First-principles data

crystal  symmetry  system  theory  remark  result
Ir-Pt compound IrPt8  No. 139  -  MACE-MPA-0 (machine-learned potential)  -  formation energy 0.03 eV/atom
Fe6SiSnGe  No. 174  -  PBEsol  -  volume 12.6 Å³/atom
W-Rh-Zn compound W2Rh3Zn  No. 123  (110) facet, 3.9 Å film  r2SCAN  -  density of states within about 0.2 eV of the Fermi level 1.051 states/eV per atom
Ir-Pt-Al compound IrPt2Al4  No. 12  -  HISS  -  theoretical band gap 0.00 eV
double perovskite barium dysprosium niobate  -  -  PBEsol  doubtful  density of states within about 0.4 eV of the Fermi level 0.455 states/eV per atom
LaO2 (lanthanum oxide)  No. 12  -  HSE06  -  shortest distance between two atoms 1.458 Å
Ba2TbNbO6 (barium terbium niobium oxide)  No. 87  (100) facet, 11.9 Å film  r2SCAN  -  ionization potential 3.38 eV
MgMnF4 (magnesium manganese fluoride)  No. 15  (001) facet, 3.6 Å film  vdW-DF2  doubtful: it includes the strain energy of another functional's geometry  surface energy 0.55 J/m2
Ta3FeS6 (tantalum iron sulfide)  No. 182  manganese dopant on an iron site, 1 in 4  HSE06  -  net spin moment of the cell 7.455 μB; largest spin moment on one atom 4.298 μB
Cu2CdGeSeTe3(010) surface  No. 8  4.3 Å film  HSE06  -  electron affinity 3.84 eV
Mg3Cd3S5Se  No. 6  silver dopant on a magnesium site (site 3 of 3), 1 in 6  r2SCAN  -  lattice constant a 7.132 Å; lattice constant b 4.115 Å; lattice constant c 10.06 Å; mean distance from the doped site to its 4 nearest neighbours 2.540 Å; change in volume per atom 0.155 %
InGaAlAs3 (indium gallium aluminum arsenide)  No. 156  -  PBEsol  -  lowest optical phonon at the zone centre (negative if imaginary) 43.95 cm⁻¹